Computed values

r²SCAN+rVV10 run on Y8Bi3AsTe4 (space group No. 166) finished: reflectance (450 nm) = 32 %, reflectance (550 nm) = 31 %, reflectance (633 nm) = 27 %, reflectance (650 nm) = 26 %
r²SCAN run on Sr2Ir3As4 (space group No. 69) finished: plasma frequency = 2.16 eV, rms Fermi velocity = 2.55 ×10⁵ m/s, resistivity times mean free path = 28.3 ×10⁻¹⁶ Ω m², lowest plasma frequency = 1.98 eV, highest plasma frequency = 2.35 eV, resistivity times mean free path along best axis = 25.3 ×10⁻¹⁶ Ω m²
r²SCAN run on Pd2Cu3 (space group No. 12) finished: states at the Fermi level = 0.31 per eV per atom
r²SCAN+rVV10 run on Ca5Sb2As2 (space group No. 64) finished: nearest neighbours (Sb–Sb) = 2.82 Å, nearest neighbours (Ca–As) = 2.99 Å
r²SCAN run on AgMg5S6 (space group No. 12) finished: interband ε2 (0.5 eV) = 14, interband ε2 (0.75 eV) = 3.4, interband ε2 (1 eV) = 2.9, interband ε2 (1.25 eV) = 5.6, interband ε2 (1.5 eV) = 4.0, interband ε2 (2 eV) = 1.6
HSE06 run on NiCo2FeSe6 (space group R3) finished: theoretical band gap = 0.0 eV
r²SCAN run on Sr2AlS8O28 (space group No. 14) finished: mean Bader charge (Sr) = 1.78 e, mean Bader charge (Al) = 2.63 e, mean Bader charge (S) = 4.03 e, mean Bader charge (O) = -1.37 e
r²SCAN+rVV10 run on Rb2Sc2PaS6 (space group C2/m) finished: hole mass (at 2° from a) = 17 m_e, hole mass (along b) = 28 m_e
r²SCAN run on Co3Sn5Ge (space group No. 12) finished: electrons per atom (filled shells, Co 3d) = 8.0, band centre from the Fermi level (filled shells, Co 3d) = -2.19 eV, electrons per atom (filled shells, Sn 5s) = 1.6, band centre from the Fermi level (filled shells, Sn 5s) = -7.39 eV, electrons per atom (filled shells, Sn 5p) = 2.5, band centre from the Fermi level (filled shells, Sn 5p) = -3.35 eV
r²SCAN run on Ba4IrAg3 (space group No. 6) finished: nearest neighbours (Ag–Ag) = 2.84 Å, nearest neighbours (Ir–Ag) = 2.94 Å, nearest neighbours (Ba–Ir) = 3.25 Å, nearest neighbours (Ba–Ag) = 3.27 Å
r²SCAN run on Tb3Co2Ge4 (space group No. 12) finished: electrons per atom (filled shells, Tb 5d) = 2.3, band centre from the Fermi level (filled shells, Tb 5d) = -2.62 eV, electrons per atom (filled shells, Co 3d) = 7.9, band centre from the Fermi level (filled shells, Co 3d) = -2.10 eV, electrons per atom (filled shells, Ge 4s) = 1.4, band centre from the Fermi level (filled shells, Ge 4s) = -8.94 eV
r²SCAN run on Pd12CuBi3 (space group P4/mmm) finished: colour CIELAB (L*) = 85, colour CIELAB (a*) = -1, colour CIELAB (b*) = 2, colour CIELAB (C*) = 2
r²SCAN+U+rVV10 run on CsMnInBr4 (space group P21/m) finished: volume = 35 Å³ per atom
r²SCAN run on AuScO3 (space group No. 65) finished: energy above hull = 49 meV/atom, cohesive energy = 5.16 eV/atom, density = 7.49 g/cm³, formation energy with spin-orbit coupling = -1.984 eV/atom
HSE06 run on Sr4Mn3O10 (space group No. 64) finished: theoretical band gap = 3.8 eV
r²SCAN run on YIrZn (space group No. 63) finished: nearest neighbours (Ir–Zn) = 2.62 Å, nearest neighbours (Y–Ir) = 2.88 Å
r²SCAN run on Y2Pt8P (space group Amm2) finished: electrons per atom (filled shells, Y 4d) = 1.9, band centre from the Fermi level (filled shells, Y 4d) = -3.33 eV, electrons per atom (filled shells, Pt 5d) = 8.9, band centre from the Fermi level (filled shells, Pt 5d) = -3.67 eV, electrons per atom (filled shells, P 3p) = 3.5, band centre from the Fermi level (filled shells, P 3p) = -5.94 eV
r²SCAN run on SrMgAu4Sn2 (space group No. 166) finished: colour CIELAB (L*) = 84, colour CIELAB (a*) = 3, colour CIELAB (b*) = 2, colour CIELAB (C*) = 3
r²SCAN+rVV10 run on C7H5ClN2O (space group P21/c) finished: electrons per atom (filled shells, C 2p) = 2.6, band centre from the valence band top (filled shells, C 2p) = -5.74 eV, electrons per atom (filled shells, H 1s) = 0.6, band centre from the valence band top (filled shells, H 1s) = -7.32 eV, electrons per atom (filled shells, O 2p) = 4.3, band centre from the valence band top (filled shells, O 2p) = -6.42 eV
r²SCAN run on Y3IrAl3GeSi (space group No. 174) finished: resistivity times mean free path along worst axis = 40.9 ×10⁻¹⁶ Ω m²
r²SCAN+rVV10 run on Tl2ThAs2O6 (space group No. 12) finished: theoretical band gap = 2.8 eV
r²SCAN run on La6CoNiSn2 (space group No. 139) finished: reflectance (450 nm) = 54 %, reflectance (550 nm) = 48 %, reflectance (633 nm) = 47 %, reflectance (650 nm) = 48 %
r²SCAN run on CaMn6P4 (space group P-6m2) finished: interband ε2 (0.5 eV) = 37, interband ε2 (0.75 eV) = 28, interband ε2 (1 eV) = 23, interband ε2 (1.25 eV) = 24, interband ε2 (1.5 eV) = 19, interband ε2 (2 eV) = 16
r²SCAN run on ordered GeSe0.8S0.2 (space group No. 12) finished: mean Bader charge (Ge) = 0.75 e, mean Bader charge (Se) = -0.72 e, mean Bader charge (S) = -0.88 e
r²SCAN run on InWO4F (space group No. 12) finished: distance to the next valence band = 0.01 eV
r²SCAN run on SrIrTeO6 (space group No. 163) finished: hole mass (in the ab plane) = 3.4 m_e
r²SCAN run on LiLaSn2 (space group Cmcm) finished: permittivity at 633 nm (ε1) = 2.7, permittivity at 633 nm (ε2) = 16
r²SCAN+rVV10 run on K3PtP2 (space group No. 15) finished: electrons per atom (filled shells, K 3p) = 6.0, band centre from the Fermi level (filled shells, K 3p) = -15.19 eV, electrons per atom (filled shells, Pt 5d) = 9.1, band centre from the Fermi level (filled shells, Pt 5d) = -2.84 eV, electrons per atom (filled shells, P 3p) = 4.0, band centre from the Fermi level (filled shells, P 3p) = -3.02 eV
r²SCAN run on YMnS3 (space group No. 62) finished: log moment slope with log volume = 0.30, hydrostatic bulk modulus = 83.2 GPa
r²SCAN+rVV10 run on C13H18N2O2S (space group No. 2) finished: electrons per atom (filled shells, C 2p) = 2.9, band centre from the valence band top (filled shells, C 2p) = -4.56 eV, electrons per atom (filled shells, H 1s) = 0.7, band centre from the valence band top (filled shells, H 1s) = -5.13 eV, electrons per atom (filled shells, O 2p) = 4.8, band centre from the valence band top (filled shells, O 2p) = -3.63 eV
r²SCAN shifted to the HSE06 gap run on GdCmZr2O7 (space group No. 74) finished: refractive index at long wavelengths = 2.05, electronic permittivity = 4.20, refractive index at 589 nm = 2.09, birefringence at long wavelengths = 0.002, birefringence at 589 nm = 0.003, Abbe number = 40
r²SCAN run on Ta3MoCr8 (space group No. 156) finished: mean Bader basin volume (Ta) = 15.1 Å³, mean Bader basin volume (Mo) = 16.5 Å³, mean Bader basin volume (Cr) = 12.5 Å³